CH2 adsorbed on the clean TiN(100) surface, intact molecule, surface coverage 0.86 nm^-2 by RPBE => shortest bond length between an C atom of the adsorbate and an Ti atom of the surface 2.18 Å
CHNH2 on Si/Ti-terminated Ti5Si3(0001) by rev-vdW-DF2 (remark: the program warned about an electronic state) => closest C(ads)–Ti(surf) contact 2.14 Å, closest H(ads)–Ti(surf) contact 2.02 Å, closest N(ads)–Ti(surf) contact 2.15 Å, r(C–H) within the adsorbate 1.14 Å, r(C–N) within the adsorbate 1.46 Å, r(N–H) within the adsorbate 1.02 Å